Simulation summary

LuSb₂O₄Cl (space group P4/mmm) | r²SCAN | cell parameter a 3.743 Å | cell length c 8.742 Å | ρ 7.021 g/cm^3 | ⟨d$_{NN}$⟩ 2.312 Å
monoclinic Al$_2$Se$_3$ (space group Cc, monoclinic), +1% (001) biaxial strain | r²SCAN | static dielectric constant 8.4
orthorhombic Y$_3$TaN$_4$ (space group Cmmm, orthorhombic) | PBEsol | ρ 8.081 g/cm^3 | ⟨d$_{NN}$⟩ 2.277 Å | cell parameter a 6.681 Å | lattice constant b 9.372 Å | cell length c 3.306 Å | average nearest-neighbor distance at the 6-coordinate Y site 2.393 Å
palmierite-type Ba3Nb2O8 (space group R-3m), -1% biaxial strain in the (10-10) plane | r²SCAN | lowest q = 0 optical phonon frequency ν$_{opt}$ (minus sign if imaginary) -48.36 cm-1 | average high-frequency dielectric constant 3.577 | direction-averaged n(0) 1.891
orthorhombic Mg$_3$TaN$_3$ (space group Cmcm, orthorhombic), +2% (100) biaxial strain | r²SCAN | lowest q = 0 optical phonon frequency ν$_{opt}$ (minus sign if imaginary) 60.55 cm-1
CdY3C (space group Pm-3m) | PBEsol | heat of formation -0.36 eV per atom
monoclinic Ga$_2$AlAsSe$_3$ (space group Cm, monoclinic) | PET-OMAD-S (machine-learned potential) | Hill shear modulus 23.95 GPa | E$_{VRH}$ 59.28 GPa | Poisson's ratio ν$_H$ in the Hill approximation 0.237 | isotropic aggregate V$_P$ 3.842 km s⁻¹ | transverse elastic wave velocity in the polycrystal 2.254 km s⁻¹ | Θ$_D$ (elastic) 257.7 K
hexagonal RuPd$_5$ (space group P$\bar{6}$2m, hexagonal) | PBEsol | Hill shear modulus 62.97 GPa | E$_{VRH}$ 172.8 GPa | C$_{11}$ 332.7 GPa | C$_{12}$ 180.1 GPa | C$_{13}$ 163.0 GPa | C$_{33}$ 352.3 GPa
monoclinic Te$_2$P$_2$Se (space group C2/m, monoclinic) | LDA | maximum zone-centre vibrational frequency of the computational cell 332.7 cm-1
chalcopyrite BeSiN$_2$ | PET-OMat-S (machine-learned potential) | lattice thermal conductivity (κ$_{xx}$ + κ$_{yy}$ + κ$_{zz}$)/3 at 300 K 157.6 W/mK | κ$_{ph}$(300 K) perpendicular to the c axis 150.9 W/mK | κ$_L$ along the c axis at 300 K 171.0 W/mK | isotopically pure lattice thermal conductivity κ$_{pure}$ at 300 K, averaged over x, y and z 164.5 W/mK
tetragonal Ag$_2$CuPS$_4$ (space group I$\bar{4}$, tetragonal) | HSE06 | average volume per atom 20.3 A^3/atom
trigonal Mo$_2$ZrCN$_2$ (space group P3m1, trigonal), constrained to the Hf$_2$ZrCN$_2$ lattice | LDA (VWN) | DOS within ~0.2 eV of E$_F$ 0.662 states/eV per atom